{"formula": "monoclinic Mg₂LuSbO₆", "sg": "No. 12", "xc": "r2SCAN meta-GGA", "mean distance from the Mg site to its 5 nearest neighbours [Å]": 2.131}